DFT results

O4 Si1 Sn1 (I4_1/a) by HSE06@PBE → computed E_gap 3.47 eV
As2 Bi2 Sb2 Se2 Te7, point defect P_Se (6-fold site) in a sheet, 1 out of 4 by PBE → substitution energy E_sub 1.34 eV
WC-type NbN (P-6m2), point defect S_N, dopant: S, 25% by PBE → DOS near EF (about ±0.4 eV) 0.265 states/eV per atom
r-BN (R3m), sheet, 1 layer by r2SCAN+rVV10 → electron affinity 0.86 eV [lab value: BN (cubic, F-43m): electron affinity = -0.3 eV]
alpha-MgCl2 (R-3m), sheet, 1 layer by PBE+D3(BJ) → formation energy per atom -1.95 eV atom⁻¹
Ge3Si3N8 (Pm), Al substituting for Si (site 1 of 3), 1 in 6 by PBE (remark: doubtful: it includes the strain energy of another functional's geometry) → substitution energy E_sub 0.88 eV
Nb3 Ta1 (Fm-3m) by PBEsol → volume 17.6 Å³/atom
(111) F2 Sn1 surface (Fm-3m), t_film = 6.7 Å by PBEsol → ionization energy 5.51 eV
In2 Se1 Te1 (R3m) by PBE+D3(BJ) → volume 31.9 Å³/atom
Ir1 Ni5 Pt2 Si4 (P3m1) by MS2 (remark: doubtful: it includes the strain energy of another functional's geometry) → formation energy per atom -0.34 eV atom⁻¹
Ir1 O2 (P4_2/mnm), point defect F_O, 1 out of 16 by PBE → DOS near EF (about ±0.4 eV) 0.488 states/eV per atom
(110) zinc blende SiGe surface, 5.9 Å thick hydrogen-passivated film by PBEsol → surface formation energy with respect to the bulk and H2 molecules 0.246 J m-2